Formula; Space group; System; Functional; Remark; Result
Cu2ZnSiS4; Pc; Sb substituting for Si, 1 in 4; GGA-PBEsol; -; "M_tot per cell 0.919 Bohr magnetons; highest spin moment of any atom 0.108 Bohr magnetons"
TiIrGe; #62; neutral vacant Ge site, relative to the pure elements, supercell of 24 atoms; PET-OMAD-S (machine-learned potential); -; E_f 2.67 eV
La6SbTe3S2; #12; (010) face, t_film = 13.0 Å; HSE; doubtful: it includes the strain energy of another functional's geometry; surface energy 0.84 J m-2
Ba4PI5; #12; (100) face, t_film = 10.1 Å; r²SCAN; -; computed Eg^dir 2.112 eV
Ga2PBi; #122; (110) face, t_film = 8.3 Å; HISS; -; computed Eg^dir 1.825 eV
orthorhombic LaGaO3; -; Y on the La site, 1 out of 8; r²SCAN; -; "cell parameter a 5.507 angstrom; b-axis lattice constant 7.769 angstrom; cell length c 5.492 angstrom; average distance from the dopant site to its 8 nearest neighbors 2.485 angstrom; change in cell volume per atom -0.634 %"
CaGa4; I4/mmm; (100) surface, 6.5 Å film; r2SCAN+D3(BJ)-ATM; doubtful: it includes the strain energy of another functional's geometry; surface energy 0.91 J m-2
Pd2NiTe6; #162; -; r²SCAN; -; "cell parameter a 6.937 angstrom; cell length c 5.310 angstrom"
Sr2TeBr2; #166; neutral Te-on-Br antisite, supercell of 35 atoms; r2SCAN+D4; -; "M_tot per cell 1 Bohr magnetons; highest spin moment of any atom 0.628 Bohr magnetons"
HfZrTi2As2; #107; (100) face, t_film = 7.5 Å; GGA-PBEsol; -; N(E) within ~0.2 eV of EF 1.067 states/eV per atom
BaCa3Mg4Bi8; #107; -; GGA-PBEsol; -; mixing enthalpy with respect to P4/nmm BaMgBi2 and P4/nmm CaMgBi2 9.371 meV per atom
SrGaN; P4/nmm; (100) surface, 13.2 Å film; GGA-PBEsol; -; computed bandgap 0.00 eV
HfTi2N3; #129; S on the N site (next to 6 Ti), 1 out of 24; r2SCAN+rVV10; doubtful; energy of substitution 2.22 eV
Ba2Pb2TaNb3O12; #107; -; MACE-MPA-0 (machine-learned potential); -; "isotropic shear modulus μ (Hill approximation) 58.20 GPa; polycrystalline Young's modulus (Hill) 156.4 GPa; highest zone-center phonon frequency of the computed cell 608.5 cm^-1; mixing enthalpy with respect to P4/mmm BaPbTa2O6 and P4/mmm BaPbNb2O6 -4.715 meV per atom; Poisson's ratio (Voigt–Reuss–Hill average) 0.344; polycrystalline longitudinal elastic wave velocity vl 5.568 km/s"
HfZrMo2Si2; #31; -; LDA; doubtful: it includes the strain energy of another functional's geometry; mixing enthalpy with respect to Pnma HfMoSi and Pnma ZrMoSi 0.954 meV per atom
ScPdCu2Ni2; #44; -; r²SCAN; -; "N(E) within ~0.4 eV of EF 0.742 states/eV per atom; mixing enthalpy with respect to F-43m ScPdNi4 and F-43m ScPdCu4 -11.79 meV per atom"
Cu2C3S3; #2; Si on the C site (site 3 of 3), 1 out of 12; r²SCAN; -; energy of substitution 1.18 eV
V5Ru; Cmmm; -; GGA-PBEsol; doubtful: two programs disagree under PBEsol; "spectral reflectance at 589 nm 56.44 %; refractive index at 589 nm 3.392; 589 nm extinction coefficient 3.444; refractive index at 193 nm 0.996; 193 nm extinction coefficient 2.297"
Sc7Rh2Se2; #44; -; PET-OMat-S (machine-learned potential); without LO-TO splitting; ω_max(Γ) 263 cm^-1
AgSbSe3; #12; -; MS1; -; N(E) within ~0.2 eV of EF 0.519 states/eV per atom
SnSi8C; #8; -; PET-MAD-S 1.6 (machine-learned potential); -; B0 92 GPa
La2PtAs2; #194; Bi on the As site (6-fold site), 1 out of 12; GGA-PBEsol; -; N(E) within ~0.4 eV of EF 0.238 states/eV per atom
TiPt4; Imma; (100) surface, 7.9 Å film; r²SCAN; -; N(E) within ~0.2 eV of EF 0.723 states/eV per atom
CaMg14Hf; #123; neutral vacant Mg site (site 4 of 5), relative to the pure elements, supercell of 32 atoms; LAK; doubtful: it includes the strain energy of another functional's geometry; E_f 1.46 eV